Computed values

[HSE06] a Si vacancy near the interface of HfO2/SiO2 on Si(110), 2.8 Å into the Si from interface 1, the upper (110) face of Si against SiO2, at a site bonded to 4 Si (remark: one site in one model; one charge is only metastable; this method missed its lab check): transition level above valence band of Si (0/-2) = 1.30 eV, transition level below conduction band of Si (0/-2) = -0.17 eV, transition level above valence band of amorphous SiO2 (0/-2) = 4.84 eV, transition level below conduction band of amorphous SiO2 (0/-2) = 2.63 eV, transition level above valence band of amorphous HfO2 (0/-2) = 4.16 eV, transition level below conduction band of amorphous HfO2 (0/-2) = 1.40 eV
[HISS] interstitial O near the SiO₂/Si(110) interface, 1.2 Å into Si, measured from interface 2, 2 Si bonds (q = 0), 2 Si bonds (q = -2) (remark: one site in one model; one charge is only metastable; its rebonding leaves an atom further out short of a bond; the same calculation in HSE06 missed its lab check): transition level above valence band of Si (0/-2) = 2.82 eV